CN2OS2 (P212121), at 2 GPa by DD-r2SCANH => calculated E_g^dir 4.597 eV
In2SeS (P2/m) by MGGAC => calculated E_g^dir 2.461 eV
KC2O2 (C2/m) by HISS+SOC => calculated E_g^dir 4.902 eV
MgCd3S4 (P-43m), -1.6% biaxial strain in the (001) plane by MN15-L => calculated E_g^dir 2.291 eV
Ti2N2O (I4/mmm), on the lattice of Zr2N2O by TM => calculated E_g^dir 1.168 eV
Hf2TiGeO8 (Cmmm), on the lattice of Hf2SnGeO8 by HSE06 hybrid DFT => calculated E_g^dir 3.224 eV
InSbS4 (P2/m), -1.5% uniaxial strain along [010] by HSE06+D3 => calculated E_g^dir 1.629 eV, strain energy 2.027 meV/atom, tension-positive uniaxial stress -1.803 GPa
CsNa2P (R-3m) by SCAN0 => calculated E_g^dir 1.607 eV
Al6P5As (P-4m2), +1.6% uniaxial strain along [001], other dimensions held by HSE06 hybrid DFT => calculated E_g^dir 2.265 eV
PtS2Cl6 (P-1), at 4 GPa by N12 => calculated E_g^dir 1.685 eV
BiRhF6 (R-3) by HISS => calculated E_g^dir 5.316 eV
Ag2HgGeSe3Te (Cm), at 4 GPa by HSE06 hybrid DFT => calculated E_g^dir 0.583 eV